{"compound": "alpha-Al2O3", "system": "Mo_Al defect, charge 0, spin 3/2, about C3 symmetry, nucleus: Al with 6 O at 1.84 to 1.97 Å, 2.84 Å from the atom with the most spin, mean of 3 alike", "method": "DD-PBE0 on HSE06 geometries", "quadrupole coupling constant CQ(²⁷Al) [MHz]": -1.93, "Voronoi spin population of the atom [electrons]": 0.004}
{"compound": "AlN", "system": "Ca_Al–Ga_Al complex, charge +1, spin 1, about C1 symmetry, nucleus: Al with 4 N at 1.85 to 1.93 Å, 1.93 Å from the atom with the most spin", "method": "HSE06", "quadrupole coupling constant CQ(²⁷Al) [MHz]": 9.18, "EFG asymmetry (Vxx − Vyy)/Vzz": 0.43, "Voronoi spin population of the atom [electrons]": -0.002, "s-orbital spin population in the atom's PAW sphere [electrons]": -0.003, "integrated p spin density inside the atomic PAW sphere [electrons]": -0.005, "d-projected spin magnetization within the atom's PAW sphere [electrons]": 0.003}